amorphous Ge11Se66Te23 was studied in r2SCAN+rVV10 (remark: a learned potential made the glass), where its harmonic heat capacity at 500 K equals 0.274 kJ/(kg K) and its harmonic heat capacity at 600 K equals 0.276 kJ/(kg K).
amorphous Ni50Ti28N22 was studied in r2SCAN (remark: a learned potential made the glass; the alloy has partly unmixed; some cells are partly ordered), where its harmonic heat capacity at 500 K equals 0.510 kJ/(kg K) and its harmonic heat capacity at 600 K equals 0.520 kJ/(kg K).
melt-quenched amorphous Si₂₅Te₁₅Se₆₀ (at.%) was studied in r2SCAN+rVV10 (remark: a learned potential made the glass), where its harmonic heat capacity at 100 K equals 0.209 kJ/(kg K), its harmonic heat capacity at 150 K equals 0.253 kJ/(kg K), its harmonic heat capacity at 200 K equals 0.280 kJ/(kg K), its harmonic heat capacity at 250 K equals 0.297 kJ/(kg K), its harmonic heat capacity at room temperature equals 0.308 kJ/(kg K) and its harmonic heat capacity at 400 K equals 0.320 kJ/(kg K).
melt-quenched amorphous Ge₅Sb₃₃Te₆₂ (at.%) was studied in r2SCAN+rVV10 (remark: a learned potential made the glass), where its harmonic heat capacity at 100 K equals 0.171 kJ/(kg K), its harmonic heat capacity at 150 K equals 0.187 kJ/(kg K), its harmonic heat capacity at 200 K equals 0.194 kJ/(kg K), its harmonic heat capacity at 250 K equals 0.197 kJ/(kg K), its harmonic heat capacity at room temperature equals 0.199 kJ/(kg K) and its harmonic heat capacity at 400 K equals 0.200 kJ/(kg K).
Within r2SCAN+rVV10, melt-quenched amorphous La₀.₅₃Al₀.₂₉Sr₀.₁₈O₁.₁N₀.₂₁ (remark: a learned potential made the glass) is found to have a harmonic heat capacity at 500 K of 0.445 kJ/(kg K) and a harmonic heat capacity at 600 K of 0.457 kJ/(kg K).
Within r2SCAN+rVV10, melt-quenched amorphous Ge₁₅Sb₃₅Se₅₀ (at.%) (remark: a learned potential made the glass) is found to have a harmonic heat capacity at 100 K of 0.200 kJ/(kg K), a harmonic heat capacity at 150 K of 0.232 kJ/(kg K), a harmonic heat capacity at 200 K of 0.246 kJ/(kg K), a harmonic heat capacity at 250 K of 0.254 kJ/(kg K), a harmonic heat capacity at room temperature of 0.258 kJ/(kg K) and a harmonic heat capacity at 400 K of 0.262 kJ/(kg K).
Within r2SCAN+rVV10, melt-quenched amorphous Al₀.₅₂B₀.₄₈O₀.₆₁N₀.₅₉ (remark: a learned potential made the glass) is found to have a harmonic heat capacity at 100 K of 0.220 kJ/(kg K), a harmonic heat capacity at 150 K of 0.390 kJ/(kg K), a harmonic heat capacity at 200 K of 0.550 kJ/(kg K), a harmonic heat capacity at 250 K of 0.690 kJ/(kg K), a harmonic heat capacity at room temperature of 0.809 kJ/(kg K) and a harmonic heat capacity at 400 K of 0.991 kJ/(kg K).
Within r2SCAN+rVV10, melt-quenched amorphous Al₀.₇₄Si₀.₂₆O₁.₃₈N₀.₁₇ (remark: a learned potential made the glass) is found to have a harmonic heat capacity at 500 K of 1.00 kJ/(kg K) and a harmonic heat capacity at 600 K of 1.06 kJ/(kg K).